Calculated properties

Q: What does HSE06 give for orthorhombic Na8As2Po (Immm)?
A: The calculated band gap is 0.69 eV.

Task: estimate the HSE06 result for orthorhombic Y4CSe3 (Cmmm).
Answer: calculated band gap 0.00 eV

Task: estimate the HSE06 result for triclinic Cu2C4N2H4SI2 (P-1).
Answer: calculated band gap 1.98 eV

Q: What does HSE06 give for triclinic C5H11IN2OS (P-1)?
A: The calculated band gap is 4.56 eV.